DFT (PBEsol) gives a (110) slab of MoSi₄W (Cmme) (3.9 Å film) a surface energy per unit area of 2.81 J/m2. DFT (PBEsol) predicts that a (001) slab of cubic Na₃SbSe₄ (I-43m) (11.1 Å film) has a surface energy per unit area of 0.25 J/m2. DFT (PBE) gives a (100) slab of rutile-type IrO₂ (4.5 Å film) a surface energy per unit area of 1.76 J/m2. rigid-ion Morse (force field) predicts that a (11-20) slab of MgO₂Zn (P3m1) (4.9 Å film) has a surface energy per unit area of 1.27 J/m2. EAM (force field) gives a (10-10) slab of L11 CuNi (4.2 Å film) a surface energy per unit area of 1.82 J/m2. DFT (PBEsol) predicts that a (11-20) slab of hexagonal Si₂W (5.3 Å film) has a surface energy per unit area of 2.46 J/m2. PET-MAD-S 1.6 (machine-learned potential) gives the (110) surface of Cs2RbI3 (I4/mmm) (3.8 Å film) a surface energy per unit area of 0.10 J/m2. AM05 predicts that a (001) slab of B1 MgS (10.4 Å film) has a surface energy per unit area of 0.49 J/m2. DFT-LDA predicts that a (10-10) slab of Pb₃SeTe₂ (P-3m1) (7.8 Å film) (remark: doubtful: it includes the strain energy of another functional's geometry) has a surface energy per unit area of 0.49 J/m2. DFT (PBE) predicts that the (110) surface of ZnO (F-43m) (6.5 Å film) has a surface energy per unit area of 0.86 J/m2. r2SCAN meta-GGA gives a (11-20) slab of BrClCuLi (P3m1) (5.8 Å film) a surface energy per unit area of 0.11 J/m2. PET-OMat-S (machine-learned potential) gives a (100) slab of TaW₅ (P2/m) (5.5 Å film) a surface energy per unit area of 3.51 J/m2.